H interstitial in amorphous In-Ti-O (In:Ti = 5:1) by HSE (remark: a learned potential made the glass; not checked against measurements) → standard deviation over sites of the lowest single-hop barrier (charge +1, the proton moves to another O) 0.32 eV
O-site F dopant in amorphous InGaZnO (In/Ga/Zn = 4/2/3) by DD-PBE0 (remark: a learned potential made the glass; not checked against measurements; a lower hop is often missed; one hop doesn't show how mobile it is) → standard deviation over sites of the lowest single-hop barrier (charge +1, F moves to another place) 0.37 eV
interstitial F in amorphous In-Ga-Zn oxide (In:Ga:Zn = 1:1:2) by r²SCAN (remark: a learned potential made the glass; not checked against measurements; a lower hop is often missed; one hop doesn't show how mobile it is) → standard deviation over sites of the lowest single-hop barrier (charge -1, F moves to another place) 0.31 eV
Cl interstitial in amorphous In-Zn-O (In:Zn = 1:1) by HISS (remark: a learned potential made the glass; not checked against measurements; a lower hop is often missed; one hop doesn't show how mobile it is) → standard deviation over sites of the lowest single-hop barrier (charge -1, Cl moves to another place) 0.76 eV